First-principles data

ordered InP$_{0.75}$As$_{0.25}$ (P3m1) | r²SCAN+SOC | volume 26.4 Å³/atom
MoSTe (Cm), -3% uniaxial strain along [010] | HSE06+D3(BJ) | computed smallest direct gap 1.601 eV | energy relative to the unstrained cell 11.69 meV/atom | uniaxial stress, positive in tension -6.435 GPa